Computed values

Compound, Symmetry, System, Method, Surface energy per unit area [J/m^2]
(102)-oriented (N2O)(SO2F2)2 surface, P1, -, r2SCAN+rVV10, 0.11
(11-20)-oriented Be4AlSi2C4N surface, P3m1, -, r²SCAN, 2.41
(11-3)-oriented Y15Ga3TeS11 surface, P1, -, r²SCAN, 0.73
(11-20)-oriented NaHgAs7O18 surface, R3m, -, r2SCAN+rVV10, 1.12
(10-11)-oriented Pt7IrO15F surface, R3, -, r²SCAN, 1.36
(21-30)-oriented wurtzite MgSe surface, P6_3mc, -, r²SCAN, 0.52
(10-11)-oriented Ni3CoTe8 surface, R-3m, no spin, r²SCAN, 0.46
(010)-oriented Hg2CdZnS4 surface, P2, -, r²SCAN, 0.20